Mn$_{3}$Sn (P6$_{3}$/mmc, No. 194), substitutional lutetium on the tin site, substituted fraction x = 1/6
functional: r2SCAN
remark: doubtful: the cell isn't fully relaxed
density of states within about 0.4 eV of the Fermi level: 0.713 states/eV per atom
spin polarisation near the Fermi level: -43.78 %
net spin moment of the cell: 64.98 μB
largest spin moment on one atom: 3.732 μB

Zr2Ti3VC6 (P4/mmm)
functional: r2SCAN
density of states within about 0.4 eV of the Fermi level: 0.262 states/eV per atom